DFT results

the sublimation Ti2(C6H15NSi)2(NMe2)4(s) → Ti2(C6H15NSi)2(NMe2)4(g) (C6H15NSi has SMILES CC[Si]([N-2])(CC)CC), molecular crystal, space group P21/c, 2 formula units per primitive cell
functional: r2SCAN+rVV10//rev-vdW-DF2
remark: the same calculation in rev-vdW-DF2 missed its lab check on differences between like compounds
E_sub (no ZPE or thermal corrections): 152.8 kJ/mol
latent heat of sublimation at 298 K: 151.0 kJ/mol